| Compound | Symmetry | Theory | Result |
|---|---|---|---|
| SnSb4Se4(01-11) slab | P-3m1, #164 | r2SCAN+rVV10 | E_surf 0.51 J/m^2 |
| BiCo2GaO5 | P-1 | r2SCAN+U+rVV10 | maximum magnetic moment on an individual atom 2.57 Bohr magnetons; magnetisation μ_0M 0.00 T; FM stabilisation energy against the most favourable competing order -46 meV per magnetic atom |